Simulation summary

Q: What does harmonic transition-state theory on r2SCAN+rVV10//rev-vdW-DF2 give for the elementary reaction SiH$_{3}$Cl* → SiH$_{2}$Cl* + H* on Si-terminated WSi$_{2}$(112) (tetragonal phase) at a preadsorbed Si coverage of 14.5 nm⁻² (simulation cell of 1.24 nm² in the surface plane) (remark: the same calculation in rev-vdW-DF2 missed its lab check on clean surfaces' barriers; the surface itself rearranges; the layer rearranges into a lower form than its reference; an adsorbed state may be short-lived; the search may have missed a lower arrangement of the layer)?
A: The log10(k$_{1}$/s⁻¹), forward step, T = 200 °C is 8.1, the log10(k$_{1}$/s⁻¹), forward step, T = 300 °C is 8.6 and the log10(k$_{1}$/s⁻¹), forward step, T = 400 °C is 9.0.

Task: estimate the r2SCAN-D4/SMD//B3LYP-D4 result for H$_{3}$O⁺-assisted hydrolysis of Y(OH)F(H$_{2}$O)–OY(OH)$_{2}$(H$_{2}$O) (a cluster mimicking Y$_{2}$O$_{3}$) at the Y–O bond in water (reactants plus 3 explicit H2O, etchant conc. 1 M, hydrolysis route) (remark: this method missed its lab check; includes the metal's uptake of water; the metal may hold too few waters; forms with a further bridge, which can be much lower, were left out).
Answer: free energy of the pre-reaction complex with respect to the isolated reactants at 25 °C -134.0 kJ/mol, free energy barrier to Y–O bond breaking measured from the isolated reactants at 25 °C -91.2 kJ/mol and free energy of the product complex with respect to the isolated reactants at 25 °C -104.8 kJ/mol

Task: estimate the LAK on r2SCAN geometries result for a Ga atom (bonded to 4 O; 3.99 Å from the defect) at interstitial H (charge -1; as a hydroxyl; nearest metals Zn at 2.4 Å, Zn at 2.4 Å, Zn at 2.5 Å, Zn at 2.8 Å and In at 2.9 Å) in non-crystalline In–Ga–Zn oxide with [In]:[Ga]:[Zn] = 1:1:2 (remark: such values missed their lab check; a learned potential made the glass; it may ionize in a larger cell; metals trap two of the electrons, and in HSE06 such forms are almost never as stable as charge +1; includes a lasting rearrangement of the glass).
Answer: ⁷¹Ga quadrupole coupling constant (C_Q) -11.3 MHz

Q: What does LAK on r2SCAN geometries give for P6_3mc InN with a substitutional C_In concentration of 4.5×10²⁰ cm⁻³ (1.39% of In sites) (neutral dopant array, unrelaxed cell (undoped r2SCAN lattice), site symmetry m, SOC off) (remark: not checked against measurements)?
A: The ε$_{F}$ − ε$_{c}$ is 1.187 eV.

Q: What does HSE06 ΔSCF on r2SCAN geometries give for an In atom (with a share of the trapped electrons; neighbours O at 2.12, 2.15, 2.18 and 2.20 Å; nearest metal In at 2.77 Å; 4.55 Å from the defect) at interstitial H (charge -1; as a hydroxyl; nearest metals In at 2.5 Å, Zn at 2.5 Å, In at 2.6 Å, In at 2.7 Å and In at 3.0 Å) in amorphous ternary oxide containing indium and zinc in a mole ratio of 2 to 1 (remark: not checked against measurements; a learned potential made the glass; it may ionize in a larger cell; metals trap two of the electrons, and in HSE06 such forms are almost never as stable as charge +1; without the cell's charged background, about 0.2 eV higher per unit of positive charge)?
A: The In 3d BE shift vs. mean In BE of the defect-free film is -0.56 eV.

Q: What does RPBE on rescaled rev-vdW-DF2 geometries give for outward diffusion of carbon at the ε-TaN(10$\bar{1}$1) surface with N termination (areal density 1.2 C atoms/nm², from the strongest binding site no more than 2.15 Å below the surface to the strongest one on it) (remark: not checked against measurements; a host atom moved far off its site; metastable, as a structure with a displaced host atom lies lower)?
A: The overall activation barrier E$_{a}$ (not ZPE-corrected) is 1.17 eV.

Q: What does HSE06 give for a Ga dangling bond (backed by two As and one O) with added Cl near the interface of Al2O3 on Ga-terminated GaAs(001) (0.7 Å into the GaAs from interface 1, its upper cation-terminated (001) face against Al$_{2}$O$_{3}$) (remark: one site in one model; shallow levels aren't counted; a lower structure may be missing; the passivant also bonds to other atoms)?
A: The charge state stable throughout the band gap of GaAs is 0.00 e.

Task: estimate the PBEsol ΔSCF on HSE06 geometries result for an O atom (bonded to 1 Si at 1.64 Å and 1 Hf at 2.02 Å with an angle of 140°; 4.0 Å from the defect's centre; 0.8 Å into the amorphous HfO2 from the interface) at a Si dangling bond (backed by three Si) with N in place of the Si (charge 0; 1.2 Å into the Si from the interface) in a stack of HfO$_{2}$/Si(001) (remark: atoms' shifts narrowly missed their lab check; one small model of the interface).
Answer: ΔE$_{B}$(O 1s) relative to the same atom in the defect-free system -0.42 eV, O 1s chemical shift due to initial-state effects, relative to the same atom in the defect-free system -0.46 eV and final-state contribution to the O 1s core-level shift relative to the same atom without the defect 0.04 eV